Simulation summary

Task: estimate the MACE-MPA-0 (machine-learned potential) result for Nb10Ge7 (P-31m).
Answer: E_form -0.46 eV/atom

Q: What does PBEsol give for MnCu4In (P63mc)?
A: The E_form is 0.06 eV/atom.

Task: estimate the LDA result for Ti2HfCN2 (P-3m1) (remark: doubtful: it includes the strain energy of another functional's geometry).
Answer: E_form -1.76 eV/atom

Q: What does SevenNet-l3i5+D3(BJ) (machine-learned potential) give for Ag3AuIn4O8 (R-3m)?
A: The E_form is -1.07 eV/atom.